Calculated properties

Compound; Functional; Remark; Lowest optical-branch frequency at the BZ center (negative for an imaginary mode) [cm-1]
cubic perovskite strontium hafnium oxide; PBEsol; doubtful; -33.20